Simulation summary

We ran DFT-HSE06 on a Ga–Te defect pair (GaAs–TeAs) in zincblende gallium arsenide (F-43m, cubic) (charge 0, spin 1/2, about Cs symmetry, nucleus: As with 4 Ga at 2.45 to 2.46 Å, 4.1 Å from the atom with the most spin, mean of 2 alike) (remark: the isotropic part lacks core polarization; in a test radical the isotropic part was over 25% off the all-electron value) and found that its principal ⁷⁵As hyperfine value (smallest in size) is 9.01 MHz, its principal ⁷⁵As hyperfine value (middle in size) is 11.9 MHz and its principal ⁷⁵As hyperfine value (largest in size) is 52.8 MHz.